Within hybrid DFT (HSE06), interstitial C near the interface of nitrided SiO2 on 4H-SiC(11-20) (0.1 Å into the amorphous SiO2 from interface 2, bonded to 1 H + 1 N + 1 Si at charge +2, bonded to 1 O + 2 Si at charge -2) (remark: one site in one model; the defect moves or rebonds away from this site; this method missed its lab check) is found to have a defect effective U parameter centered on charge state +1 of 0.03 eV.